Computed values

Task: estimate the r²SCAN+D3(BJ)+SOC result for AsTiV [P4/nmm].
Answer: DOS within ~0.2 eV of E_F 0.727 states/eV per atom

Task: estimate the r2SCAN result for a sheet of C2F3Sc4 [P-3m1] (1 layer).
Answer: electron work function 3.68 eV